Calculated properties

crystal & space group & method & calculated minimum vertical gap between the valence and conduction bands [eV] & density ρ [g/cm3] & formation energy with respect to competing phases [meV/atom] \\
\hline
HfSnO3 & Pbam & HSE06 & 3.34 & 8.12 & 170 \\